First-principles data

According to r2SCAN, hexagonal Ca$_{3}$Pd$_{2}$Ga$_{3}$Ge (No. 189) has a permittivity at 633 nm (ε1) of -0.35 and a permittivity at 633 nm (ε2) of 17. According to r2SCAN+rVV10, Sn6SeS5 (C2/m) has a permittivity at 633 nm (ε1) of 20 and a permittivity at 633 nm (ε2) of 28. According to r2SCAN, tetragonal YPdPtSi$_{2}$ (No. 129) has a permittivity at 633 nm (ε1) of -3.7 and a permittivity at 633 nm (ε2) of 10. At the r2SCAN level, orthorhombic Mo$_{3}$B$_{2}$ (No. 71) shows a permittivity at 633 nm (ε1) of 1.0 and a permittivity at 633 nm (ε2) of 24. At the r2SCAN level, Sr2Rh4Sn3Sb (P-4m2) shows a permittivity at 633 nm (ε1) of -6.6 and a permittivity at 633 nm (ε2) of 11. At the r2SCAN level, rock-salt titanium nitride shows a permittivity at 633 nm (ε1) of -9.2 and a permittivity at 633 nm (ε2) of 2.4. At the r2SCAN level, tetragonal CaMg$_{2}$Al$_{2}$ (No. 139) shows a permittivity at 633 nm (ε1) of -10 and a permittivity at 633 nm (ε2) of 15. According to r2SCAN, tetragonal ScZnSn$_{2}$ (No. 123) has a permittivity at 633 nm (ε1) of -13 and a permittivity at 633 nm (ε2) of 23.